First-principles data

Compound	Space group	Case	Functional	Remark	Energy of formation [eV]
ZnO	P42/mnm	neutral O vacancy, under +3% of biaxial strain in the (001) plane, 32-atom cell, O-rich	BLYP+D3(BJ)	doubtful: it includes the strain energy of another functional's geometry	4.52
tetragonal CSi7	P-4m2	neutral point defect v_Si (site 2 of 4), 32-atom cell, C-rich	PBE	doubtful: it includes the strain energy of another functional's geometry	2.62
tetragonal SrHBr	P4/nmm	neutral point defect v_Br, 24-atom cell, from the pure elements	PBEsol	-	4.03
In5NAs4	Cm	neutral As vacancy (site 4 of 4), 30-atom cell, from the pure elements	LDA	doubtful: it includes the strain energy of another functional's geometry	2.21
monoclinic ordered Sn0.2Ge0.8Te	Cm	neutral point defect Ge_Te (site 4 of 5), 30-atom cell, from the pure elements	revTPSS	doubtful	1.37
hexagonal ordered Ge1.5Si1.5N4	P-6	neutral point defect v_Si, 42-atom cell, from the pure elements	r2SCAN+D3(BJ)-ATM	doubtful: it includes the strain energy of another functional's geometry	12.20
hexagonal HfC	P6_3mc	neutral point defect v_Hf (site 1 of 2), 32-atom cell, C-rich	vdW-DF	doubtful: it includes the strain energy of another functional's geometry	7.06
orthorhombic Zn2BeS2Te	Imm2	neutral point defect Te_S (next to 4 Zn), 30-atom cell, from the pure elements	r2SCAN	doubtful: it includes the strain energy of another functional's geometry	1.01
orthorhombic MoNb2TiSi8	C222	neutral point defect v_Nb, 24-atom cell, from the pure elements	r2SCAN	-	3.29
rhombohedral Cu3ScSe3	R-3	neutral point defect v_Sc, 28-atom cell, from the pure elements	PET-MAD-S 1.6+D3(BJ) (machine-learned potential)	-	4.44
LaMo6S8	R-3	neutral Mo vacancy, 30-atom cell, from the pure elements	SevenNet-l3i5 (machine-learned potential)	-	2.06
trigonal W2SSe2Te	P3m1	neutral point defect v_Se (site 1 of 2), 24-atom cell, from the pure elements	rev-vdW-DF2	-	2.98
cubic ordered CaTe0.75Se0.25	Pm-3m	neutral point defect v_Ca (next to 6 Te), 32-atom cell, from the pure elements	revPBE	doubtful: it includes the strain energy of another functional's geometry	5.03
monoclinic ordered Ge0.5Si2.5N4	Pm	neutral point defect v_Si (site 4 of 5), 28-atom cell, from the pure elements	PET-OMat-S (machine-learned potential)	-	11.11
kyanite (Al2SiO5)	-	neutral point defect v_Al (site 4 of 4), 32-atom cell, from the pure elements	PBEsol	-	12.46
orthorhombic ordered Sc0.875Al0.125N	Cmmm	neutral point defect v_Sc (site 2 of 3), 32-atom cell, from the pure elements	PBE	doubtful: it includes the strain energy of another functional's geometry	8.94
trigonal SiGe2	P3m1	neutral point defect v_Ge (site 2 of 8), 36-atom cell, Ge-rich	r2SCAN	doubtful	3.74
In2GaSe4	-	neutral In vacancy (4-fold site) in a sheet, 28-atom cell, from the pure elements	PBEsol	-	-0.44
ordered W0.5Mo0.5S2	-	neutral point defect S_Mo in a sheet, 36-atom cell, from the pure elements	PBE	-	6.18
trigonal TaMo3S6Se2	P3m1	neutral point defect v_Mo (site 3 of 3), 36-atom cell, from the pure elements	vdW-DF	doubtful: it includes the strain energy of another functional's geometry	6.07
MgSb2O6	P42/mnm	neutral Mg vacancy, 36-atom cell, from the pure elements	PW91	doubtful: it includes the strain energy of another functional's geometry	9.90
orthorhombic CaCsI2Br	Pmmm	neutral point defect Br_I, 30-atom cell, from the pure elements	PBE+D3(BJ)	doubtful: it includes the strain energy of another functional's geometry	-0.43
trigonal NbSi5C6	P3m1	neutral point defect v_Si (site 5 of 5), 48-atom cell, from the pure elements	PBE	-	5.28
HfSnO4	Cmmm	neutral Hf-on-Sn antisite, under +1.6% of biaxial strain in the (100) plane ({110} on the underlying tetragonal axes), 24-atom cell, from the pure elements	PBE	doubtful	-5.57
AlB2-type CrB2	-	neutral point defect v_B, 24-atom cell, B-rich	PBE	doubtful: it includes the strain energy of another functional's geometry	-0.02
NaSr2LaTi4O12	P-42m	neutral Ti vacancy, 40-atom cell, from the pure elements	SevenNet-l3i5 (machine-learned potential)	-	14.24
Rh2O3(II)-type In2O3	-	neutral point defect v_O (site 1 of 2), 40-atom cell, O-rich	r2SCAN	-	4.25
SnSi5C6	P3m1	neutral H interstitial, 48-atom cell, from the pure elements	r2SCAN	doubtful: it includes the strain energy of another functional's geometry	2.20
Ti3MoN2	Imm2	neutral B interstitial, under -3% of biaxial strain in the (001) plane ({001} on the underlying tetragonal axes), 30-atom cell, from the pure elements	PBE	-	-0.43
hexagonal ordered MoS1.5Se0.5	P-6m2	neutral point defect v_S (site 1 of 3), 36-atom cell, from the pure elements	LDA	doubtful: it includes the strain energy of another functional's geometry	3.62
CuAu-ordered Ga2SbAs	P-4m2	neutral Sb vacancy, 32-atom cell, from the pure elements	PET-OMAD-S (machine-learned potential)	-	2.15
CdHgS2	R3m	neutral Cd vacancy, 28-atom cell, from the pure elements	PBEsol	-	3.63